First-principles data

RPBE//r²SCAN+rVV10 gives the reaction Al-N-H* + TaCl5 → Al-N-TaCl4* + HCl (next cycle's ligand exchange; following N-H* + AlMe3 → N-AlMe2* + CH4 and then N-AlMe2* + NH3 → N-AlMe(NH2)* + CH4 and then N-AlMe(NH2)* + NH3 → N-Al(NH2)2* + CH4; the grafted Al is bonded to one N and two NH2 of the surface) on β-phase Si3N4(0001) at coverages of 6.0 NH2 nm⁻² and 6.0 NH nm⁻² (1.50 nm² cell) (remark: not checked against measurements; includes a rearrangement of the surface; other bonds change too) a ΔE_ads of the pre-reaction complex (negative when bound) of -1.10 eV.
RPBE//r²SCAN+rVV10 gives the reaction O-AlMeCl* + H2O2 → O-AlCl(OMe)* + H2O (oxidant's insertion; following O-H* + AlMe2Cl → O-AlMeCl* + CH4; the grafted Al is bonded to one O and one OH of the surface) on α-cristobalite SiO2(101) with a single-silanol density of 4.9 nm⁻² (1.63 nm² cell) (remark: not checked against measurements) a ΔE_ads of the pre-reaction complex (negative when bound) of -0.41 eV, a final-state energy with the by-product desorbed, referenced to the isolated reactants of -3.43 eV, a reaction energy at the best site found, after byproduct desorption and relative to the separated reactants of -3.64 eV, an E(adsorbed products before desorption) − E(separated reactants) of -3.66 eV and an E_des of the gas-phase product of 0.23 eV.
RPBE//r²SCAN+rVV10 gives the reaction Ge-H* + SiH(NMe2)3 → Ge-NMe2* + SiH2(NMe2)2 (ligand's swap with surface hydrogen) on H-terminated Ge(100)-(2×1) with one H per dimer atom (1.28 nm² cell) (remark: not checked against measurements) an adsorption energy of the reactant before it reacts (negative values mean binding) of 0.47 eV, an energy change on going from the separated reactants to the separated products of 0.67 eV, an E(separated products, best site found) − E(separated reactants) of 0.65 eV, an energy of reaction from isolated reactants to adsorbed products, before any product desorbs of 1.09 eV and a desorption energy of the gas-phase product of -0.42 eV.
RPBE//r²SCAN+rVV10 predicts that the reaction SiH2I2(g) → SiH2I* + I* (dissociative adsorption) at neighbouring atoms of two dimers in one row (bare Si and bare Si) on otherwise H-passivated Si(001)-2×1 surface (2.36 nm² cell) (remark: not checked against measurements) has an adsorption energy of the reactant before it reacts (negative values mean binding) of 0.14 eV and an energy change on going from the separated reactants to the product of -1.88 eV.